Crystal	Symmetry	System	Functional	Result
VMo2CrO6	R3	at 8 GPa	rMS-RPBEl	DOS near EF (about ±0.2 eV) 0.431 states/eV per atom
ZrS	P4/nmm, No. 129	biaxially strained by +1.6% in the (110) plane	rev-vdW-DF2	DOS near EF (about ±0.2 eV) 0.709 states/eV per atom; total energy per atom referenced to zero strain 8.926 meV/atom; mean biaxial stress (tension positive) 4.631 GPa
WC-type NbN	-	under +2.4% shear between [11-20] and [0001]	LAK	DOS near EF (about ±0.2 eV) 0.064 states/eV per atom; total energy per atom referenced to zero strain 4.235 meV/atom; shear stress τ 5.077 GPa
CaMgAu2	P4/mmm, No. 123	-	hybrid DFT (HSE06)	DOS near EF (about ±0.2 eV) 0.353 states/eV per atom; avg. Fermi velocity vF 8.529 10⁵ m/s; G_Hill 25.27 GPa; Hill-averaged Young's modulus 66.84 GPa; elastic stiffness constant C11 78.07 GPa; elastic stiffness constant C12 56.17 GPa
ScTi5	P-62m	on the lattice of ScHf5	DFT (r2SCAN)	DOS near EF (about ±0.2 eV) 1.380 states/eV per atom; direction-averaged Drude plasma frequency 2.393 eV; ab-plane unscreened plasma frequency 2.483 eV; free-carrier plasma energy in the c direction 2.201 eV; ρ0λ averaged over transport directions 16.08 10⁻¹⁶ Ω m²; bulk resistivity × MFP, basal plane 15.60 10⁻¹⁶ Ω m²
MgHfNi2	Fm-3m, No. 225	-	DFT (r2SCAN)	DOS near EF (about ±0.2 eV) 0.635 states/eV per atom; avg. Fermi velocity vF 5.374 10⁵ m/s
BaIn2	Imma	+1.5% biaxial strain in the (001) plane, other dimensions held	DFT (LDA)	DOS near EF (about ±0.2 eV) 0.235 states/eV per atom
Si4C3Ge	Pmm2, No. 25	at 12 GPa	DFT (r2SCAN)	DOS near EF (about ±0.2 eV) 0.090 states/eV per atom
Sr2PdPtPb6	Amm2, No. 38	lattice parameters set to Sr2PdPtSn6 values	hybrid DFT (HSE06)	DOS near EF (about ±0.2 eV) 0.297 states/eV per atom
TaNb2Ti2N5	P3m1, No. 156	lattice parameters set to TaNb2V2N5 values	HISS	DOS near EF (about ±0.2 eV) 0.339 states/eV per atom
Au2AgZn	P4/mmm	at 9 GPa	r2SCAN+SOC	DOS near EF (about ±0.2 eV) 0.258 states/eV per atom; avg. Fermi velocity vF 10.68 10⁵ m/s
Mo2P3	P-6m2	+1.5% biaxial strain in the (0001) plane	OFR2	DOS near EF (about ±0.2 eV) 0.210 states/eV per atom; total energy per atom referenced to zero strain 5.678 meV/atom; mean biaxial stress (tension positive) 3.907 GPa